Computed values

Compound & Space group & Case & Method & Result \\
\hline
Nb$_3$CN$_2$ & Cm & - & GGA-PBEsol & lowest zone-centre optic mode frequency (negative when imaginary) 210.1 cm^-1; electron-phonon coupling parameter 0.282; electron mean free path λ (300 K) 7.248 nm \\
Hf3ZrSn2 & P-4m2 & -1.5% biaxial strain in the (001) plane, other dimensions held & r2SCAN meta-GGA & lowest zone-centre optic mode frequency (negative when imaginary) 64.73 cm^-1 \\